Simulation summary

| formula | symmetry | case | functional | remark | result |
|---|---|---|---|---|---|
| ScVAu4 | P4/mmm | Ag substituting for Au (next to 5 Au, 4 Sc and 1 V), 1 in 16 | r2SCAN meta-GGA | - | lattice constant a 3.479 Å; lattice constant c 8.641 Å; mean distance from the doped site to its 10 nearest neighbours 2.867 Å; change in volume per atom -0.110 % |
| Y2Co4GaGe3 | No. 115 | - | r2SCAN meta-GGA | - | density of states within about 0.4 eV of the Fermi level 0.732 states/eV per atom |
| CrIr5RhPd | No. 123 | - | r2SCAN meta-GGA | - | density of states within about 0.4 eV of the Fermi level 0.937 states/eV per atom; spin polarisation near the Fermi level 16.84 %; largest spin moment on one atom 2.392 μB; energy of mixing from CrRh6Pd and CrIr6Pd in the P4/mmm structure 11.26 meV/atom |
| Pt5Ag3 | No. 8 | neutral O_i center, 32 atoms per supercell | HSE06 hybrid DFT | - | density of states within about 0.4 eV of the Fermi level 0.506 states/eV per atom |
| NbIr2Rh | No. 123 | Ta_Nb center, doped with 25% tantalum | OFR2 | doubtful: the k-mesh, or the interpolation on it, may be too coarse | density of states within about 0.4 eV of the Fermi level 0.453 states/eV per atom |
| Co2AlSi2 | No. 164 | As_Co center, doped with 16.7% arsenic | HSE06 hybrid DFT | - | density of states within about 0.4 eV of the Fermi level 0.236 states/eV per atom |
| WMoS2Se2 | - | two-dimensional structure | r2SCAN+rVV10 | doubtful | electron affinity 3.70 eV |
| La2Cu2O5 | No. 55 | (0 1 0) slab, t_film = 5.2 Å | r2SCAN+D3(BJ) | doubtful | work function 4.10 eV |
| Ti2InN | No. 160 | neutral B_i center, 28-atom supercell, elemental reference states | GGA-PBEsol | - | defect formation energy 2.02 eV |
| In2Al5GaTe3SeS4 | Cm | - | r2SCAN+D3(BJ) | - | volume 26.4 Å³ per atom |
| Ag3GaAl2 | No. 59 | neutral H_i center, 24-atom supercell, elemental reference states | PET-OMat-S (machine-learned potential) | - | defect formation energy 0.71 eV |
| Co4Pd | R-3m | - | HSEsol | doubtful: the cells may be in different spin or electronic states, so their differences needn't come from the stated change | density of states within about 0.2 eV of the Fermi level 0.561 states/eV per atom; spin polarisation near the Fermi level -61.95 %; largest spin moment on one atom 2.158 μB |
| α-V2O5 | Pmmn | Zn substituting for V, 1 in 8 | N12 | - | net spin moment of the cell 3.001 μB; largest spin moment on one atom 1.502 μB |
| Sb2O3 (antimony(III) oxide) | No. 56 | (0 0 1) slab, t_film = 10.8 Å | r2SCAN+D3(BJ) | - | ionization potential 5.37 eV |
| Y4C5 | Pbam | P substituting for C (site 1 of 3), 1 in 20 | SevenNet-l3i5 (machine-learned potential) | - | substitution energy -1.78 eV |
| NbV6Mo2 | No. 12 | (1 0 0) slab, t_film = 9.1 Å | HSE06 hybrid DFT | - | theoretical band gap 0.00 eV |
| Nb4Pd4Si3Ge | No. 6 | - | PET-OMat-S (machine-learned potential) | - | energy of formation -0.66 eV per atom |
| Mg3PdCu | No. 63 | neutral Mg_Cu center, 30-atom supercell, elemental reference states | r2SCAN meta-GGA | - | defect formation energy 0.20 eV |
| PdNiGe | No. 189 | (10-10) slab, t_film = 21.5 Å | HSE06 hybrid DFT | - | density of states within about 0.2 eV of the Fermi level 0.216 states/eV per atom |
| Co4N | Pm-3m | Fe substituting for Co (12-fold site), 1 in 32 | PBEsol+DMFT | - | largest lasting moment of a d shell in the paramagnet 2.870 μB; largest instantaneous moment of a d shell 2.998 μB |
| Ga2SeSTe | Cc | - | r2SCAN meta-GGA | - | lattice constant a 10.25 Å; lattice constant b 10.20 Å; lattice constant c 7.212 Å; density 4.566 g/cm³; mean distance to the nearest neighbour 2.387 Å; β of the conventional cell 133.2 ° |
| In7GaAs6Sb2 | No. 6 | - | GGA-PBEsol | - | energy of formation -0.16 eV per atom |
| Zr3TiV8N4 | No. 107 | - | PET-OMat-S (machine-learned potential) | - | bulk modulus 195 GPa |
| Cs4IrO4 | No. 12 | (0 1 0) slab, t_film = 6.7 Å | r2SCAN meta-GGA | - | net moment 0.33 μB per atom |
| VMnAl2 | No. 216 | - | GGA-PBEsol | - | volume 12.6 Å³ per atom |
| BaMg2P2O8 | No. 147 | - | HSE06 hybrid DFT | - | lattice constant a 5.337 Å; lattice constant c 8.103 Å; density 3.123 g/cm³; mean distance to the nearest neighbour 1.681 Å; shortest distance between two atoms 1.508 Å |
| In4Ga3As7 | No. 1 | - | HSE06 hybrid DFT | - | theoretical widest gap near the Fermi level 0.605 eV; theoretical gap between filled and empty levels 0.605 eV |
| Mn5ZnGa4 | No. 123 | - | HISS | - | density of states within about 0.4 eV of the Fermi level 0.268 states/eV per atom; spin polarisation near the Fermi level -3.41 %; largest spin moment on one atom 4.454 μB |
| double perovskite Sr2YSbO6 | - | (0 1 0) slab, t_film = 8.8 Å | HISS+SOC | - | electron affinity 2.57 eV |
| CaMg2S3 | Immm | (010) surface, 13.5 Å film | HISS | - | theoretical smallest direct gap 4.698 eV |
| Ti4Fe2As3 | No. 38 | - | GGA-PBEsol | - | density of states within about 0.4 eV of the Fermi level 0.805 states/eV per atom; spin polarisation near the Fermi level -15.30 %; shear modulus (Hill average) 74.04 GPa; Young's modulus (Hill average) 193.6 GPa; largest spin moment on one atom 1.120 μB; Poisson's ratio (Hill average) 0.308 |
| TaW6 | No. 148 | - | PET-MAD-S 1.6 (machine-learned potential) | - | lowest optical phonon at the zone centre (negative if imaginary) 123.8 cm⁻¹ |